Simulation summary

r2SCAN+rVV10 gives HBr on the unpassivated, W-terminated (0001) surface of WC (molecularly adsorbed at 1.14 per nm²) (remark: at best metastable, as a reacted form is lower in r2SCAN+rVV10) a net QTAIM charge of the adsorbate of -0.01 e and an adsorbate-induced work function change of -0.64 eV.